First-principles data

AM05 run on ZrMoCN (P31m) (remark: doubtful: it includes the strain energy of another functional's geometry) finished: formation energy per atom = -0.55 eV/atom
HSE06+D3(BJ) run on ScSbSeTe2 (C2/m) finished: formation energy per atom = -0.95 eV/atom
HSE06 hybrid DFT run on ZnSrSb (P6_3/mmc, #194) (remark: doubtful: it includes the strain energy of another functional's geometry) finished: formation energy per atom = -0.63 eV/atom
PET-MAD-S 1.6+D3(BJ) (machine-learned potential) run on Te4As3PCl4 (P3m1, #156) finished: formation energy per atom = -0.36 eV/atom
PET-OMat-S (machine-learned potential) run on Sn3As4 (I-43d, #220) finished: formation energy per atom = 0.11 eV/atom
DFT (PBEsol) run on Cu4AgRh (P4/mmm, #123) finished: formation energy per atom = 0.09 eV/atom
WC run on Ag5Sr (F-43m, #216) finished: formation energy per atom = -0.15 eV/atom
r2SCAN meta-GGA run on ordered Al0.25In0.75Te (I422, #97) finished: formation energy per atom = -0.23 eV/atom